First-principles data

ScCoCuSn (space group F-43m), V$_{\mathrm{Cu}}^{0}$, 32-atom supercell
functional: r2SCAN+rVV10
spin polarisation in the vicinity of the Fermi level: -48.49 %
total magnetic moment per cell: 10.98 Bohr magnetons
largest atomic spin magnetic moment: 1.725 Bohr magnetons

Co$_{2}$AlGe (space group P4/mmm), In$_{\mathrm{Ge}}$, 1-in-8 replacement
functional: OFR2
spin polarisation in the vicinity of the Fermi level: 34.87 %
total magnetic moment per cell: 9.338 Bohr magnetons
largest atomic spin magnetic moment: 0.675 Bohr magnetons

Fe$_{2}$Al$_{3}$Si (space group Fd-3m), Pt$_{\mathrm{Fe}}$, 1-in-8 replacement
functional: r2SCAN
spin polarisation in the vicinity of the Fermi level: -0.64 %
largest atomic spin magnetic moment: 1.384 Bohr magnetons

Fe$_{2}$Co$_{3}$Pt$_{3}$ (space group Pmmm), Cu$_{\mathrm{Fe}}$, 1-in-8 replacement
functional: r2SCAN
spin polarisation in the vicinity of the Fermi level: -59.39 %
largest atomic spin magnetic moment: 3.300 Bohr magnetons

TiCrC (space group P-62m), B$_{\mathrm{C}}$ (9-fold site), 1-in-9 replacement
functional: PBEsol
spin polarisation in the vicinity of the Fermi level: -21.52 %
total magnetic moment per cell: 8.948 Bohr magnetons
largest atomic spin magnetic moment: 0.915 Bohr magnetons

Ca$_{7}$ZnRu$_{2}$O$_{12}$ (space group R32)
functional: r2SCAN
spin polarisation in the vicinity of the Fermi level: -98.58 %
largest atomic spin magnetic moment: 1.468 Bohr magnetons
mixing energy relative to Ca$_{4}$RuO$_{6}$ and Zn$_{4}$RuO$_{6}$ in the R-3c structure: -22.58 meV atom⁻¹

Co$_{3}$Ni$_{4}$Al$_{7}$ (space group Pm), Co$_{\mathrm{Ni}}^{0}$ (site 1 of 4), 28-atom supercell
functional: HSE12s
spin polarisation in the vicinity of the Fermi level: -1.56 %
total magnetic moment per cell: 10.34 Bohr magnetons
largest atomic spin magnetic moment: 1.590 Bohr magnetons

Sc$_{3}$ZrCo$_{8}$ (space group R3m), V$_{\mathrm{Sc}}^{0}$ (next to 12 Co, 3 Sc and 1 Zr), 36-atom supercell
functional: HSE06
spin polarisation in the vicinity of the Fermi level: 1.47 %
total magnetic moment per cell: 28.97 Bohr magnetons
largest atomic spin magnetic moment: 1.919 Bohr magnetons

NaTiS$_{2}$, (11-20) surface slab, roughly 10 Å in thickness, outermost Na sites occupied by Li
functional: r2SCAN
remark: doubtful
spin polarisation in the vicinity of the Fermi level: 9.71 %

Sr2LaMn2O7 (space group I4mm), neutral La vacancy, 48-atom cell
functional: PBEsol
spin polarisation in the vicinity of the Fermi level: 89.54 %
total magnetic moment per cell: 25 Bohr magnetons
largest atomic spin magnetic moment: 2.615 Bohr magnetons

A15 V$_{3}$Au (space group Pm-3n), Pt$_{\mathrm{Au}}$, 1-in-8 replacement
functional: r2SCAN
spin polarisation in the vicinity of the Fermi level: 20.10 %
largest atomic spin magnetic moment: 0.632 Bohr magnetons

La$_{3}$Cu$_{2}$BiO$_{8}$ (space group P4mm), Co$_{\mathrm{Cu}}$ (site 1 of 2), 1-in-4 replacement
functional: r2SCAN+rVV10
remark: doubtful
spin polarisation in the vicinity of the Fermi level: -32.49 %
total magnetic moment per cell: 2.881 Bohr magnetons

gamma′-Ni$_{3}$Al, Li$_{\mathrm{Al}}$, 1-in-8 replacement
functional: PBEsol
remark: doubtful: the average over energy may be far from the value at the Fermi level itself, and can even change the other way
spin polarisation in the vicinity of the Fermi level: -26.99 %

B2 VRu, Lu$_{\mathrm{V}}$, dopant: Lu, 12.5%
functional: r2SCAN
remark: doubtful
spin polarisation in the vicinity of the Fermi level: 57.81 %
total magnetic moment per cell: 5.573 Bohr magnetons
largest atomic spin magnetic moment: 1.317 Bohr magnetons

MnFe$_{2}$Co (space group Pmm2), (110) surface, 5.7 Å thick
functional: PBEsol
remark: doubtful
spin polarisation in the vicinity of the Fermi level: 3.33 %

Pd$_{9}$NiIn$_{2}$ (space group P4/mmm), Fe$_{\mathrm{Pd}}$ (site 3 of 4), 1-in-18 replacement
functional: PBEsol
remark: doubtful
spin polarisation in the vicinity of the Fermi level: -22.68 %
total magnetic moment per cell: 5.208 Bohr magnetons

MnAu$_{2}$Zn (space group Fm-3m), (110) surface, 4.4 Å thick
functional: PBEsol
remark: doubtful
spin polarisation in the vicinity of the Fermi level: -28.85 %

FePt$_{3}$Ga (space group C2/c), (001) surface, 6.6 Å thick
functional: PBEsol
remark: doubtful
spin polarisation in the vicinity of the Fermi level: -28.16 %

W3VS4Te4 (space group P3m1)
functional: r2SCAN+D3(BJ)
spin polarisation in the vicinity of the Fermi level: -26.76 %
largest atomic spin magnetic moment: 1.007 Bohr magnetons

Fe$_{4}$Al$_{3}$Si (space group P4/mmm), (110) surface, 4.0 Å thick
functional: HSE06
remark: doubtful
spin polarisation in the vicinity of the Fermi level: 16.98 %

RhCo$_{2}$Pt (space group I-4m2), (100) surface, 5.5 Å thick
functional: r2SCAN+rVV10
remark: doubtful
spin polarisation in the vicinity of the Fermi level: -48.07 %

Ti$_{2}$Co$_{3}$Ni (space group R-3m), Mn$_{\mathrm{Ti}}$, 1-in-8 replacement
functional: r2SCAN
spin polarisation in the vicinity of the Fermi level: -26.86 %
total magnetic moment per cell: 16.53 Bohr magnetons
largest atomic spin magnetic moment: 3.835 Bohr magnetons

Hf$_{5}$Fe$_{4}$Al (space group P4/mmm)
functional: PBEsol
remark: doubtful
spin polarisation in the vicinity of the Fermi level: 47.84 %

CrAl$_{12}$, (001) surface slab, roughly 8 Å in thickness, outermost Al sites occupied by Ga
functional: HSEsol
spin polarisation in the vicinity of the Fermi level: 20.96 %

VNbO4 (space group Pmma), neutral Nb vacancy, 24-atom cell
functional: r2SCAN
spin polarisation in the vicinity of the Fermi level: 95.75 %
total magnetic moment per cell: 3 Bohr magnetons
largest atomic spin magnetic moment: 0.839 Bohr magnetons

TiAl$_{2}$ (space group P6$_{3}$/mmc), Mn$_{\mathrm{Ti}}$, 1-in-12 replacement
functional: HSE06
spin polarisation in the vicinity of the Fermi level: 13.51 %
total magnetic moment per cell: 2.131 Bohr magnetons
largest atomic spin magnetic moment: 4.264 Bohr magnetons

cubic perovskite BaFeO$_{3}$, K$_{\mathrm{Ba}}$, 1-in-8 replacement
functional: PBEsol
remark: doubtful
spin polarisation in the vicinity of the Fermi level: -16.65 %

U$_{3}$Al$_{2}$Si$_{3}$ (space group I4cm), Nb$_{\mathrm{U}}$ (10-fold site), 1-in-12 replacement
functional: AM05
remark: doubtful: the result may owe much to the strain of another method's geometry
spin polarisation in the vicinity of the Fermi level: 10.41 %
total magnetic moment per cell: 2.772 Bohr magnetons
largest atomic spin magnetic moment: 1.326 Bohr magnetons

CoPtNi$_{2}$ (space group I-4m2), (100) surface, 9.0 Å thick
functional: r2SCAN
spin polarisation in the vicinity of the Fermi level: -72.58 %
largest atomic spin magnetic moment: 2.219 Bohr magnetons

Mg7TiH16 (space group Fm-3m), neutral Mg vacancy (site 2 of 2), 24-atom cell
functional: HSE06
remark: doubtful
spin polarisation in the vicinity of the Fermi level: 8.67 %

IrCo$_{2}$Al (space group P4/mmm), (110) surface, 7.4 Å thick
functional: r2SCAN+rVV10
spin polarisation in the vicinity of the Fermi level: -47.27 %
largest atomic spin magnetic moment: 1.894 Bohr magnetons

Hf2MnO3 (space group P-62c)
functional: HSE06
remark: doubtful
spin polarisation in the vicinity of the Fermi level: 59.41 %